Calculated properties

vertical heterostructure of one InSe monolayer on one polar α-In2Se3-type Al2Te3 monolayer, 1×1-on-1×1 heterostructure, misfit strain in the polar layer, its tetrahedral side in contact, its dipole directed toward InSe; r²SCAN+rVV10 (remark: not checked against measurements; rough, as the gap is nearly or fully closed); interlayer binding energy: 14.93 meV/Å²; interlayer spacing between the facing atomic planes: 3.350 Å; electrostatic potential step (vacuum above minus below): 1.353 V; electron transfer from the polar layer to InSe: 3.07 ×10¹² cm⁻²
stack of α-In2Se3 (fourfold side up), α-In2Se3 (fourfold side down) and α-In2Se3 (fourfold side down) (bottom to top) in AcBbA BcCaB CaAbC stacking, sites labeled bottom to top, uppercase for anions and lowercase for cations; DFT (LDA) (remark: not checked against measurements; rough, as the gap is nearly or fully closed; the LDA lacks long-range dispersion); interlayer binding energy (per interface): 11.18 meV/Å²
5-layer stack of WSe2 in AbA CaC AbA BcB CaC stacking, sites labeled bottom to top, uppercase for anions and lowercase for cations; DFT (LDA) (remark: not checked against measurements; the LDA lacks long-range dispersion); interlayer binding energy (per interface): 12.44 meV/Å²
5-layer stack of WS2 in AbA BcB CaC AbA BaB stacking, sites labeled bottom to top, uppercase for anions and lowercase for cations; DFT (LDA) (remark: not checked against measurements; the LDA lacks long-range dispersion); interlayer binding energy (per interface): 12.25 meV/Å²
three-layer MoS2/WS2/MoS2 van der Waals heterostructure in the AbA CaC AcA configuration (listed from the bottom up), stacking listed bottom to top, anions in uppercase, layers strained to a common in-plane lattice constant; DFT (LDA) (remark: not checked against measurements; the LDA lacks long-range dispersion); interlayer binding energy (per interface): 12.58 meV/Å²
GaSe-like AlS monolayer supported by a monolayer of polar α-phase In2Se3, 2×2 on √3×√3 cells, rotated by 30°, the polar layer strained to fit, the polar layer's dipole away from GaSe-type AlS, which lies on its sixfold side; optB86b-vdW (remark: not checked against measurements); interlayer binding energy: 16.25 meV/Å²; interlayer spacing between the facing atomic planes: 3.360 Å; electrostatic potential step (vacuum above minus below): -1.009 V
antiparallel bilayer of WSi2N4 on MoSi2N4 sliding from AbBcBbA BaAcAaB to AbBcBbA CbBaBbC stacking, stacking listed bottom to top, anions in uppercase, layers strained to a common in-plane lattice constant; optB86b-vdW (remark: not checked against measurements; sensitive to the choice of valence shells); interlayer binding energy (in AbBcBbA BaAcAaB stacking): 29.56 meV/Å²; sliding barrier (out of AbBcBbA BaAcAaB stacking): 39.03 meV per unit cell; sliding barrier per area (out of AbBcBbA BaAcAaB stacking): 5.338 meV/Å²; sliding barrier (out of AbBcBbA CbBaBbC stacking): 0.63 meV per unit cell; peak interlayer shear stress (out of AbBcBbA BaAcAaB stacking): 1110 MPa
R-stacked bilayer MoS2 sliding from the AbA BcB to the AbA CaC configuration, under -4% biaxial strain, stacking listed bottom to top, anions in uppercase; rev-vdW-DF2 (remark: not checked against measurements; sensitive to the choice of valence shells); interlayer binding energy: 23.09 meV/Å²; sliding barrier: 13.51 meV per unit cell; sliding barrier per area: 1.691 meV/Å²; peak interlayer shear stress: 488 MPa
bilayer of α-In2Se3-type Ga2Se3 (fourfold side down) sliding from AbBcA BcCaB to AbBcA CaAbC stacking, sites labeled bottom to top, uppercase for anions and lowercase for cations; optB86b-vdW (remark: not checked against measurements; rough, as the gap is nearly or fully closed; sensitive to the choice of valence shells); interlayer binding energy (in AbBcA BcCaB stacking): 20.18 meV/Å²; peak interlayer shear stress (out of AbBcA BcCaB stacking): 369 MPa
4-layer stack of BN in Ab Ca Bc Cb stacking, sites labeled bottom to top, uppercase for anions and lowercase for cations; DFT (LDA) (remark: not checked against measurements; the LDA lacks long-range dispersion); interlayer binding energy (per interface): 10.21 meV/Å²
anti-aligned bilayer PtS2 under interlayer sliding (initial stacking AbC AcB, final stacking AbC BaC), under +4% biaxial strain, stacking listed bottom to top, anions in uppercase; rev-vdW-DF2 (remark: not checked against measurements; sensitive to the choice of valence shells); interlayer binding energy: 21.71 meV/Å²; sliding barrier: 29.14 meV per unit cell; sliding barrier per area: 2.473 meV/Å²; peak interlayer shear stress: 587 MPa
bilayer of WSSe (Se-W-S from the bottom) on MoSSe (S-Mo-Se from the bottom) sliding from AbA BaB to AbA CbC stacking, stacking listed bottom to top, anions in uppercase, layers strained to a common in-plane lattice constant; optB86b-vdW (remark: not checked against measurements; sensitive to the choice of valence shells); interlayer binding energy (in AbA BaB stacking): 25.47 meV/Å²; sliding barrier (out of AbA BaB stacking): 30.11 meV per unit cell; sliding barrier per area (out of AbA BaB stacking): 3.335 meV/Å²; sliding barrier (out of AbA CbC stacking): 1.91 meV per unit cell; peak interlayer shear stress (out of AbA BaB stacking): 672 MPa
vertical heterostructure of one MoS2 monolayer on one polar α-In2Se3-type Ga2S3 monolayer, (2×2)/(√3×√3)R30° supercell, polar layer strained to match, polarization pointing toward MoS2 on its tetrahedral side; r²SCAN+rVV10 (remark: not checked against measurements); interlayer binding energy: 14.78 meV/Å²; interlayer spacing between the facing atomic planes: 3.410 Å; electrostatic potential step (vacuum above minus below): 1.455 V; electron transfer from the polar layer to MoS2: 2.04 ×10¹² cm⁻²
R-stacked bilayer MoSe2 sliding from the AbA BcB to the AbA CaC configuration, under +4% biaxial strain, stacking listed bottom to top, anions in uppercase; DFT (LDA) (remark: not checked against measurements; the LDA lacks long-range dispersion); interlayer binding energy: 14.19 meV/Å²
3-layer stack of GaS in AbbA BccB AbbA stacking, sites labeled bottom to top, uppercase for anions and lowercase for cations; DFT (LDA) (remark: not checked against measurements; the LDA lacks long-range dispersion); interlayer binding energy (per interface): 8.47 meV/Å²
0°-aligned InSe bilayer with one layer shifting laterally from AbbA BccB to AbbA CaaC registry, under -4% biaxial strain, stacking listed bottom to top, anions in uppercase; DFT (LDA) (remark: not checked against measurements; the LDA lacks long-range dispersion); interlayer binding energy: 9.64 meV/Å²
3-layer stack of GaSe in AbbA BccB CbbC stacking, sites labeled bottom to top, uppercase for anions and lowercase for cations; r²SCAN+rVV10 (remark: not checked against measurements); interlayer binding energy (per interface): 14.97 meV/Å²; electrostatic potential step (vacuum above minus below): -18.6 mV; out-of-plane 2D polarization (positive upward): -0.165 pC/m
bilayer of WSSe (Se-W-S from the bottom) on WSSe (S-W-Se from the bottom) sliding from AbA BcB to AbA CaC stacking, sites labeled bottom to top, uppercase for anions and lowercase for cations; DFT (LDA) (remark: not checked against measurements; the LDA lacks long-range dispersion); interlayer binding energy: 11.98 meV/Å²
monolayer H-WTe2 on a polar monolayer of α-In2Se3, 2×2 on √3×√3 cells, rotated by 30°, the polar layer strained to fit, the polar layer's dipole away from H-WTe2, which lies on its sixfold side; r²SCAN+rVV10 (remark: not checked against measurements; rough, as the gap is nearly or fully closed); interlayer binding energy: 15.93 meV/Å²; interlayer spacing between the facing atomic planes: 3.610 Å; electrostatic potential step (vacuum above minus below): -0.811 V; electron transfer from the polar layer to H-WTe2: -12.40 ×10¹² cm⁻²
monolayer H-MoTe2 on a polar monolayer of α-In2Se3, 2×2 on √3×√3 cells, rotated by 30°, the polar layer strained to fit, the polar layer's dipole towards H-MoTe2, which lies on its fourfold side; rev-vdW-DF2 (remark: not checked against measurements); interlayer binding energy: 15.19 meV/Å²; interlayer spacing between the facing atomic planes: 3.560 Å
vertical heterostructure of one InSe monolayer on one polar α-In2Se3-type Ga2Te3 monolayer, 1×1 InSe on the octahedral side of a 1×1 polar layer, the latter strained to match with its dipole pointing away from the interface; rev-vdW-DF2 (remark: not checked against measurements; rough, as the gap is nearly or fully closed); interlayer binding energy: 17.52 meV/Å²; interlayer spacing between the facing atomic planes: 3.110 Å; electrostatic potential step (vacuum above minus below): -0.793 V
a 3-layer stack of WSi2N4 in AbBcBbA BcCaCcB CbBaBbC stacking, sites lettered from the bottom, anions in capitals; r²SCAN+rVV10 (remark: not checked against measurements); interlayer binding energy (per interface): 28.86 meV/Å²; electrostatic potential step (vacuum above minus below): 133.2 mV; out-of-plane 2D polarization (positive upward): 1.179 pC/m
anti-aligned bilayer HfSe2 under interlayer sliding (initial stacking AbC AcB, final stacking AbC BaC), under -4% biaxial strain, stacking listed bottom to top, anions in uppercase; rev-vdW-DF2 (remark: not checked against measurements; rough, as the gap is nearly or fully closed; sensitive to the choice of valence shells); interlayer binding energy: 20.66 meV/Å²; sliding barrier: 12.04 meV per unit cell; sliding barrier per area: 1.082 meV/Å²; peak interlayer shear stress: 261 MPa
antiparallel bilayer of Bi2Se3 on InSe sliding from AbbA BaCbA to AbbA CbAcB stacking, stacking listed bottom to top, anions in uppercase, layers strained to a common in-plane lattice constant; optB86b-vdW (remark: not checked against measurements; sensitive to the choice of valence shells); interlayer binding energy (in AbbA CbAcB stacking): 20.61 meV/Å²; sliding barrier (out of AbbA CbAcB stacking): 31.28 meV per unit cell; sliding barrier per area (out of AbbA CbAcB stacking): 2.167 meV/Å²; sliding barrier (out of AbbA BaCbA stacking): 14.16 meV per unit cell; peak interlayer shear stress (out of AbbA CbAcB stacking): 445 MPa